TaAl3 (space group Pm-3m)
functional: PBEsol
enthalpy of formation: -0.15 eV atom⁻¹
measured: TaAl3 (I4/mmm): formation enthalpy -26.1 kcal/mol (298 K)

monoclinic MgMoO4 (magnesium molybdate) (space group P2_1/c)
functional: PBEsol
enthalpy of formation: -2.29 eV atom⁻¹
measured: MgMoO4 (C2/m): formation enthalpy -329.9 kcal/mol (298 K)

tetragonal GaCu2Ge3 (space group P-4m2)
functional: GAM
enthalpy of formation: 0.15 eV atom⁻¹

tetragonal ZnSr2O2Cl2 (space group I4/mmm)
functional: r²SCAN+rVV10
enthalpy of formation: -2.64 eV atom⁻¹

trigonal LaSr (space group P-3m1)
functional: r²SCAN+SOC
enthalpy of formation: 0.08 eV atom⁻¹

rhombohedral ScGa3O6 (space group R-3)
functional: PBEsol
enthalpy of formation: -2.22 eV atom⁻¹

hexagonal CuBaGe (space group P6_3/mmc)
functional: LDA
enthalpy of formation: -0.36 eV atom⁻¹

cubic V2RbCsN4 (space group F-43m)
functional: HSE06
enthalpy of formation: -0.80 eV atom⁻¹

hexagonal NbTiGeC (space group P-6m2)
functional: PET-OMat-S (machine-learned potential)
enthalpy of formation: -0.72 eV atom⁻¹

LaNi2Al3 (space group P6/mmm)
functional: LDA
enthalpy of formation: -0.59 eV atom⁻¹

BaMnSn (space group P4/nmm)
functional: r²SCAN+rVV10
enthalpy of formation: -0.57 eV atom⁻¹

orthorhombic ZrSrBa5O8 (space group Immm)
functional: SevenNet-0 (machine-learned potential)
enthalpy of formation: -2.77 eV atom⁻¹

NbWSiP (space group Imm2)
functional: PET-OMat-S (machine-learned potential)
enthalpy of formation: -0.48 eV atom⁻¹

orthorhombic ZnMgBaSe3 (space group Cmcm)
functional: LDA
enthalpy of formation: -1.40 eV atom⁻¹

Pb4GeSn3 (space group Cmm2)
functional: PBEsol
enthalpy of formation: 0.21 eV atom⁻¹

tetragonal CuVTa2 (space group P4_2/mmc)
functional: SevenNet-0 (machine-learned potential)
enthalpy of formation: 0.15 eV atom⁻¹